DFT results

compound & space group & theory & average volume per atom [A^3/atom] \\
\hline
Na$_2$Co$_2$Si$_2$O$_7$ & #40 & PBE+U & 12.9 \\